According to DFT-PBEsol, the (110) surface of MgScAu2 (Fm-3m) (9.3 Å film) has a D(E) averaged from about 0.2 eV below to about 0.2 eV above E<sub>F</sub> of 0.604 states/eV per atom.
At the PBEsol+DMFT level, Mn<sub>2</sub>RuC<sub>6</sub>N<sub>6</sub> (P-31m, #162) shows a largest long-lived d-shell local moment in the paramagnetic state of 4.794 Bohr magnetons and a maximum short-time (τ = 0) d-shell moment of 4.816 Bohr magnetons.
According to AM05, Ir<sub>4</sub>P<sub>3</sub>N<sub>5</sub> (P1, #1) (remark: doubtful) has a m<sub>e</sub>* of 1.71 mₑ.
At the r²SCAN+rVV10 level, a substitutional Cd impurity at the Mg site (CdMg) in Mg<sub>2</sub>Au<sub>9</sub>Ag (P4/mmm, #123) (1-in-4 replacement) shows a substitutional energy of 0.93 eV.